{"compound": "perovskite cell of 8 SrTiO3 units with 1 of its titanium atoms replaced by carbon", "system": "P1, zero stress", "method": "r²SCAN+rVV10", "remark": "not checked against measurements", "share of O in the valence band edge": 0.98, "share of Ti in the conduction band edge": 0.94}